Simulation summary

We ran r2SCAN ΔSCF on HSE06 geometries on a Si atom (bonded to 1 H at 1.50 Å and 4 O at 1.65 to 1.78 Å; bonded to the added H; 5.1 Å into the amorphous SiO2 from the interface) at interstitial H (charge -1; 6.0 Å into the amorphous SiO2 from the interface) in a stack of SiO2 on (111) silicon (remark: atoms' shifts narrowly missed their lab check; one small model of the interface; the frozen core made Si's shifts 12% too large in test molecules; includes this model's interface dipole) and found that its core-level Si 2p binding-energy shift (relative to the mean line inside the Si without the defect) is 1.94 eV.
When the etch step (*Si)2(*SiH)SiF + HF(g) + H2O(g) → (*Si)(*SiH)SiF2 + *SiH + H2O(g) (HF breaking the Si-Si back bond, with H2O as the proton's relay; biaxially strained by +2%) on (100) silicon with a 2×1 dimer reconstruction and every dimer atom singly H-terminated (1.23 nm² cell) is calculated with r2SCAN+rVV10 (remark: the saddle covers only part of the step), the Si-F distance at the transition state (a bond that the reaction forms) is 1.67 Å, the O-H distance at the transition state (a bond that the reaction forms) is 1.00 Å, the Si-H distance at the transition state (a bond that the reaction forms) is 2.07 Å, the F-H distance at the transition state (a bond that the reaction breaks) is 1.55 Å, the O-H distance at the transition state (a bond that the reaction breaks) is 1.06 Å and the Si-Si distance at the transition state (a bond that the reaction breaks) is 3.06 Å.